Simulation summary

[PBEsol] MnZn12 in Im-3: total magnetic moment per atom = 0.17 Bohr magnetons per atom
[rev-vdW-DF2] Zn₂Ga₂S₂Se₃ in P3̄m1, #164: average electron effective mass = 0.10 m_e
[r²SCAN+rVV10] NiAg₂Mn₂O₆ in R3, #146, at 6 GPa: max. atomic spin moment ms = 2.806 μ_B
[PBEsol+DMFT] Mg₂Hf₂Ti in I4/mmm, #139: calculated bandgap energy = 0.00 eV
[r2SCAN] kyanite (Al₂SiO₅), -1.5% uniaxial strain along [010]: average electron effective mass = 0.42 m_e
[BEEF-vdW] V2FePt9 in P4/mmm: DOS within ~0.4 eV of EF = 1.175 states/eV per atom, spin polarization near the Fermi level = 15.28 %, max. atomic spin moment ms = 3.324 μ_B
[LDA] RbTaCl6 in R-3m (remark: doubtful: it includes the strain energy of another functional's geometry): ΔHf = -1.72 eV/atom; vs measured: RbTaCl6 (phase not stated): formation enthalpy -1.767 eV/atom (single crystal, 298 K)
[rVV10] Si₄H₈N₂S₂ in C2/c, #15, -3% biaxial strain in the (100) plane, other dimensions held: directionally averaged hole effective mass (harmonic mean) = 4.699 m_e, strain-induced change in total energy = 2.353 meV/atom, mean in-plane stress σ∥ (positive = tensile) = -1.007 GPa
[r2SCAN] NiRu₃Co₂ in Amm2, #38, +4.5% biaxial strain in the (100) plane, other dimensions held: total magnetic moment per atom = 0.84 Bohr magnetons per atom
[HSE06] CrPt₃Se₈ in C2/m, #12: total magnetic moment per atom = 0.23 Bohr magnetons per atom
[AM05] CoAgSn₆ in R3̄, #148: DOS within ~0.2 eV of EF = 0.490 states/eV per atom
[r²SCAN-L] Hg₂Be₂SeTe₃ in P3m1, #156: volume per atom = 27.6 Å3/atom
[DSH] C12H16CdN2O8 in C2/m, at 4.5 GPa: calculated bandgap energy = 5.98 eV
[PET-OMAD-S (machine-learned potential)] TaMoN₂ in Pmma, #51: volume per atom = 10.1 Å3/atom
[WC] TiRu₅Al₄ in P4/mmm, #123: calculated bandgap energy = 0.00 eV
[SevenNet-0+D3(BJ) (machine-learned potential)] Cu₆V₂S₄TeSe₃ in Cm, #8, +0.5% biaxial strain in the (001) plane: strain-induced change in total energy = 0.195 meV/atom, mean in-plane stress σ∥ (positive = tensile) = 0.303 GPa